Simulation summary

Within HSE06, a film with its surfaces parallel to the (110) planes of MgRuGa (roughly 14 angstroms thick) is found to have a density of states within about 0.2 eV of the Fermi level of 0.322 states/eV per atom.

The (11-20) surface of Mg2LaZn2Sn2 in R-3m (9.4 Å film) was studied in r2SCAN, where its mean distance to the nearest neighbour equals 2.827 Å, its distance between the film's outermost nuclei equals 7.597 Å and its shortest distance between two atoms equals 2.635 Å.

Within LDA, the (11-20) surface of Ca2NBr in R-3m (7.3 Å film) is found to have a calculated band gap of 1.19 eV.

Within PBEsol, the Zr_{Lu} defect in LuCuO2 in R-3m, rhombohedral (on 1 of 7 sublattice sites) (remark: doubtful) is found to have a substitution energy of 1.77 eV.

the (010) Hf2CoAu surface in P2_1/m, monoclinic (8.3 Å thick film) was studied in PBEsol, where its surface energy equals 2.10 J/m².

The La_{Zr} defect in cubic BaZrO3 (on 1 of 8 sublattice sites) was studied in PET-OMat-S (machine-learned potential), where its substitution energy equals 3.39 eV.

ZrV3N4 in Pm-3m, cubic was studied in r2SCAN, where its formation energy equals -1.26 eV per atom.

Within PET-OMat-S (machine-learned potential), the (10-10) surface of Ca2Ag in P-62m (21.2 Å film) is found to have a surface energy of 0.40 J/m².

Within HSE06, the (11-20) ordered Zr0.5Ti0.5As surface in P6_3mc, hexagonal (5.5 Å thick film) is found to have a work function of 4.12 eV.

Within HSEsol, the V_{Lu}^× defect (8-fold site) in Lu5Si3 in P6_3/mcm, hexagonal (32-atom supercell) is found to have a density of states within about 0.4 eV of the Fermi level of 0.322 states/eV per atom.

AgCuIn2Te4 in I-42m, tetragonal was studied in PET-MAD-S 1.6 (machine-learned potential), where its volume equals 32.1 Å³ per atom.

the (010) IrF4 surface in Fdd2, orthorhombic (11.9 Å thick film) was studied in r2SCAN, where its surface energy equals 0.68 J/m².

the (110) CoCuAl2 surface in Fm-3m, cubic (8.2 Å thick film) was studied in LDA (remark: doubtful: it includes the strain energy of another functional's geometry), where its surface energy equals 1.72 J/m².

Within LDA, Zr substituting for Mn in MnGaGe in P4/nmm (25% Zr) is found to have a density of states within about 0.4 eV of the Fermi level of 0.542 states/eV per atom, a spin polarisation near the Fermi level of -10.80 %, a net spin moment of the cell of 8.806 μB and a largest spin moment on one atom of 3.269 μB.

Within HSE06, the Ag_{Nb} defect in NbIr3 in Pm-3m, cubic (12.5% Ag doping) is found to have a density of states within about 0.4 eV of the Fermi level of 0.351 states/eV per atom.

Within r²SCAN-L, RaCaScSbO6 in F-43m is found to have a volume of 13.6 Å³ per atom.

The (010) surface of InAl3As3Sb in Cm (6.3 Å film) was studied in r²SCAN+D3(BJ), where its electron affinity equals 4.82 eV.

Ag2CdSiSe2Te2 in Fmm2, orthorhombic was studied in HISS, where its calculated smallest direct gap equals 1.357 eV.

The Sb_{Te} defect in Li2PdTeO6 in R3, rhombohedral (on 1 of 4 sublattice sites) was studied in WC, where its net spin moment of the cell equals 0.974 μB and its largest spin moment on one atom equals 0.068 μB.

Within optB88-vdW, the Pt_{Ni} defect in Ru2NiB2 in P4/mbm, tetragonal (on 1 of 8 sublattice sites) (remark: doubtful: it includes the strain energy of another functional's geometry) is found to have a substitution energy of 0.90 eV.

The (110) surface of B2 PtAl in Pm-3m (10.8 Å film) was studied in r2SCAN, where its density of states within about 0.2 eV of the Fermi level equals 0.342 states/eV per atom.

Within PBEsol, TaCo2NiSi5 in P3m1 is found to have a lattice constant a of 3.807 Å, a lattice constant c of 9.590 Å, a density of 6.869 g/cm³, a mean distance to the nearest neighbour of 2.318 Å and a shortest distance between two atoms of 2.290 Å.

Within DD-RSH-CAM, the P_{Al} defect (6-fold site) in θ-Al2O3 in C2/m, monoclinic (on 1 of 12 sublattice sites) is found to have a calculated widest gap near the Fermi level of 6.013 eV and a calculated gap between filled and empty levels of 6.013 eV. In experiments on undoped Al2O3 (θ, C2/m), the band gap is 7.4 eV.

The Cl_{S} defect (next to 3 Sn) in Sn3GeS4Se4 in P2/m, monoclinic (on 1 of 8 sublattice sites) was studied in r²SCAN+rVV10, where its calculated widest gap near the Fermi level equals 0.701 eV and its calculated gap between filled and empty levels equals 0.000 eV.